{"compound": "triclinic FeSe2", "space_group": "P1", "method": "r2SCAN", "maximum local magnetic moment [μ_B]": 3.44, "magnetization [T]": 0.15, "magnitude of the spin polarization at the Fermi level [%]": 15}